First-principles data

formula; symmetry; system; method; remark; effective mass of electrons [m₀]
GeO₈SiZn₄; I-4; +2% uniaxial strain parallel to [110]; PBEsol+D3; -; 0.28
Sc4YInN6; Pm; -; DFT-PBEsol; -; 0.25
HfWO5; Pmn21; at 8 GPa; DFT-r2SCAN; -; 0.69
ZrTeO4; Cmmm; -; DFT-PBEsol; -; 0.42
LiAlC2O6; R-3; -; BLYP; -; 1.12
KS₂Sb; C2/c; strained +3.38% in shear between [001] and [010]; DFT-PBE; -; 0.49
SSeZn₂; P3m1; -; DFT (LDA); -; 0.14
zirconium silicate; Pmc2₁; -; DFT-PBE; doubtful; 1.51
Pt₂S₇SeSn₂; P3m1; (0001)-plane biaxial strain: -2.25%; DFT (LDA); -; 0.39
Zn2HfSnO6; R3; -; DFT-PBEsol; -; 0.29
CdS₃Se₂Zn₄; R3m; -; r2SCAN+D4; -; 0.17
MgO₄Pb₃; I4mm; (001)-plane biaxial strain: +0.75%; DFT (LDA); -; 0.40
Cs₂F₆InRb; Fm-3m; -4.5% uniaxial strain parallel to [111]; PBE+D3(BJ); -; 0.51
InN₂Sc; C2/m; -; DFT (LDA); doubtful; 0.62
O₅SnW; Cc; -2% uniaxial strain parallel to [010]; TPSS; doubtful; 1.37
AlCu₂InTe₄; I-4; -; r2SCAN+rVV10; doubtful; 0.11
MoSe₂Te₂W; P-6m2; (0001)-plane biaxial strain: +0.75%; PBE+D3(BJ); -; 0.67
Hg₃Mg₂O₅; Imm2; -; DFT-r2SCAN; -; 0.31
Pb₃S₄SeZn₂; R3m; -; DFT-PBE; -; 0.27
C₆Si₅Sn; P3m1; -2% uniaxial strain parallel to [1-100]; GFN1-xTB (tight binding); -; 0.71
Al₃Ga₅N₈; Cm; (001)-plane biaxial strain: +2.4%; DFT-PBE; -; 0.20
O₉Pb₂SrTi₃; Amm2; -; mBJ; -; 0.99
Sr2HfTiO6; Pmm2; +2.25% uniaxial strain along [100]; revPBE; -; 1.31
AlGe₂O₆Ta; Fm-3m; P = 2.5 GPa; DFT-PBEsol; -; 0.27
InN₃ScY; P3m1; -; DFT-r2SCAN; -; 0.49
InCl3; -; sheet; DFT-PBE; -; 0.77
PbCdTe2; P3m1; at 0.5 GPa; DFT-PBE; -; 0.30
SnGe3O8; Immm; +1.2% uniaxial strain along [010]; PBE+D3; -; 0.20
rhombohedral IKO₃; -; -; DFT-r2SCAN; -; 0.46
CrMoO₈Pb₂; I-4m2; -; DFT-r2SCAN; doubtful; 1.38
Ga₂SSe; P3m1; +2% uniaxial strain parallel to [1-100]; PBE+D3(BJ); -; 0.16
Cs3Rb5O4; R3m; -; DFT-PBEsol; -; 0.35